[LAK on r2SCAN geometries] amorphous In-Ga-Zn oxide (In:Ga:Zn = 2:1:2), In atom (bonded to 5 O; 3.92 Å from the defect) at an O vacancy holding one H (charge +1; as H on metal; the missing O was bonded to 2 In and 1 Zn; nearest metals In at 2.1 Å, Zn at 2.5 Å, Zn at 2.6 Å, In at 2.7 Å and Zn at 3.2 Å) (remark: such values missed their lab check, which had only other elements; a learned potential made the glass): indium-115 quadrupolar coupling C_Q = 265 MHz
[DD-r2SCAN] cubic Sc2O3 [Ia-3], vacancy of Sc, on the Sc site with 6 O neighbours at a mean 2.12 Å, net spin 0 μB at charge -1 and 1 μB at charge -2, in a metastable form at charge -2 (remark: one charge is never the lowest (negative U)): (-1/-2) level relative to the valence band maximum = 2.26 eV, (-1/-2) level's depth below the conduction band minimum = 4.45 eV
[PBEsol] layered hexagonal phase of AlN containing calcium at 8.33% and zirconium at 8.33% of the cation sites, constrained to stay flat, wz (0001) in-plane lattice, ε∥ = -2%, 1 SQS, Al₄₀Ca₄Zr₄N₄₈ (remark: not checked against measurements): lattice parameter a = 3.149 Å, unit-cell edge c = 4.677 Å
[HSE06] A-type lanthana, H–Zr defect pair (Hᵢ–Zr_La), charge +1, spin 1/2, about C1 symmetry, nucleus: Zr with 5 O at 2.05 to 2.22 Å and 1 H at 2.42 Å, part of the defect, 2.42 Å from the atom with the most spin (remark: not checked against measurements; this charge is never the stable one): ⁹¹Zr nuclear quadrupole coupling constant (NQCC) = -47.9 MHz, electric field gradient asymmetry parameter = 0.20
[optB88-vdW//rev-vdW-DF2] Mo/N-terminated β-Mo₂N(001) with adsorbed Mo(NH₂)(CO)₄ (remark: the same calculation in rev-vdW-DF2 missed its lab check; a ligand is bound by another atom than usual): formation energy relative to Mo(s), CH₄(g), H₂O(g), NH₃(g) and H₂(g) = 2.91 eV
[LAK on r2SCAN geometries] amorphous In-Ga-Zn oxide (In:Ga:Zn = 2:1:1), In atom (bonded to 5 O and 1 H; to 6 O without the defect; 2.14 Å from the defect) at an O vacancy holding one H (charge +1; as H on metal; the missing O was bonded to 1 In and 2 Ga; nearest metals Ga at 1.7 Å, Ga at 2.2 Å, In at 2.3 Å, In at 3.0 Å and Zn at 3.4 Å) (remark: such values missed their lab check, which had only other elements; a learned potential made the glass): indium-115 quadrupolar coupling C_Q = -212 MHz
[r2SCAN+rVV10] periodic bulk crystal of BaF₂ [Fm-3m], etch reaction BaF2(s) + 2 H2(g) → BaH2(g) + 2 HF(g): energy change of the overall reaction per etched atom = 8.91 eV
[LAK with a full core hole on r2SCAN geometries] amorphous In-Zn oxide (In:Zn = 1:1), O atom (neighbours Zn at 1.99 Å (which has 4 O), In at 2.10 Å (6 O), In at 2.23 Å (6 O), In at 2.28 Å (5 O)), defect-free, quenched sample 5, 1 eV broadening, energy scale calibrated to ZnO's measured peak (remark: not checked against measurements; a learned potential made the glass): absolute height of the 1st of 2 peaks in the oxygen K-edge absorption spectrum = 1.13 Mb, O K-edge absorption cross section at the 2nd of 2 peaks = 0.76 Mb
[binary-encounter-Bethe (BEB) theory on G0W0 levels//ωB97X-D3(BJ)] gaseous La(OEt)3, name: triethoxolanthanum (remark: not checked against measurements): Maxwellian electron-impact ionization rate coefficient at Te = 2 eV = 8.9e-16 m³/s, Maxwellian electron-impact ionization rate coefficient at Te = 3 eV = 6.7e-15 m³/s, Maxwellian electron-impact ionization rate coefficient at Te = 5 eV = 4.2e-14 m³/s, Maxwellian electron-impact ionization rate coefficient at Te = 10 eV = 2.1e-13 m³/s
[r2SCAN on r2SCAN+rVV10 geometries] a-SiOₓ (x = 1.75, Si₄₀O₇₀ model), one He atom (remark: not checked against measurements; the glass is a bond-switching model; in some cells a structure isn't fully relaxed): activation energy for diffusion, from the most stable site to the top of the easiest path through the glass (median of 5 cells) = 0.27 eV
[HSE06] indium(III) phosphide, vacancy–P defect pair (VIn–PIn), charge 0, spin 1/2, about Cs symmetry, nucleus: In with 4 P at 2.55 to 2.58 Å, 2.55 Å from the atom with the most spin, mean of 2 alike (remark: a lower, rearranged state exists): spin density integrated over the atom's Voronoi cell = 0.006 electrons, l = 0 projected spin population in the atom's PAW sphere = -0.004 electrons, p contribution to the site's PAW-sphere spin magnetisation = -0.004 electrons, d-projected spin magnetization within the atom's PAW sphere = 0.009 electrons
[r2SCAN on HSE06 geometries] gallium(III) nitride, P–Li defect pair (PN–LiGa), charge -1, spin 1/2, about C3v symmetry, nucleus: Ga with 4 N at 1.94 to 1.95 Å, 4.72 Å from the atom with the most spin, mean of 6 alike: ⁶⁹Ga quadrupolar coupling constant CQ = 1.89 MHz, spin density integrated over the atom's Voronoi cell = 0.001 electrons
[ωB97M-V/SMD//B3LYP-D4] first transition state in the aqueous cleavage of the Si-O bond of SiF3-OHf(OH)3 (a cluster model of a silicate of Hf) by F⁻, 3 further explicit waters, etchant at 1 mol/L, associative path; at this point: Si-F forms: WBI(Si–O_leaving) = 0.89, IAO charge on the central Si atom = 2.04 e, IAO partial charge of the leaving oxygen atom = -0.99 e, Wiberg bond order (WBO) of the forming silicon–fluorine bond = 0.17
[ωB97M-V/SMD//B3LYP-D4] the aqueous cleavage of the Nb-O bond of NbO(OH)2-ONbO(OH)2 (a cluster model of Nb2O5) by F⁻, 3 further explicit waters, etchant at 1 mol/L, a path on which the metal first binds the new group (remark: this method missed its lab check; the change with temperature is unreliable; rough, as its top isn't a saddle; the metal has fewer neighbors than in many solids, so may react far more easily than its film; the metal may hold too few waters; ωB97M-V's barriers on metals are below measured ones; forms with a further bridge, which can be much lower, were left out): largest free energy barrier at 80 °C measured from the reactants or any preceding minimum = 44.1 kJ/mol, log₁₀(k_TST/s⁻¹) per bond (80 °C, [etchant] = 1 M) = 6.3
[PBEsol + non-self-consistent spin-orbit coupling on rescaled r2SCAN geometries] iridium monosilicide [Pnma, no. 62], free-standing 1.33 nm diameter [010] nanowire, longitudinal transport at 300 K, one 32-atom Ir₁₆Si₁₆ unit per period (remark: not checked against measurements): ballistic electrical conductance for a chemical potential shift of -0.2 eV = 9.26 G₀, ballistic electrical conductance for a chemical potential shift of -0.1 eV = 9.62 G₀, ballistic electrical conductance for a chemical potential shift of +0.1 eV = 10.9 G₀, ballistic electrical conductance for a chemical potential shift of +0.2 eV = 10.8 G₀
[r2SCAN ΔSCF] monoclinic hafnia [P2₁/c, no. 14], Cu–Si defect pair (Cuᵢ–Si_Hf), charge -1, atom: Si with 3 O at 1.68 to 1.73 Å and 1 Cu at 2.16 Å, part of the defect (remark: such values missed their lab check; the frozen core may make Si's shifts 10 to 20% too large): ΔEB(Si 2p) relative to Si_Hf (q = 0) = -2.85 eV, initial-state contribution to the Si 2p core-level shift relative to substitutional Si on the Hf site in charge state 0 = -2.52 eV, final-state relaxation contribution to the Si 2p BE shift (reference: Si on the Hf sublattice at charge 0) = -0.33 eV